Compound & Symmetry & System & Method & Superconducting critical temperature Tc at a hole concentration of 0.1 per atom in r2SCAN [K] & Superconducting Tc from an anisotropic r2SCAN calculation at a hole concentration of 0.1 per atom [K] & e-ph coupling parameter for 0.1 doped holes per atom using the r²SCAN functional & Logarithmic average frequency of the Eliashberg function α²F(ω) from r2SCAN with 0.1 doped holes per atom [meV] \\
\hline
zinc-blende BP & F-43m & carriers: holes, per-atom: 0.1 & r²SCAN & 2.7 & 2.5 & 0.40 & 60.9 \\
β-GaS & P63/mmc & carriers: holes, per-atom: 0.1 & r²SCAN & 2.8 & 3.1 & 0.59 & 12.1 \\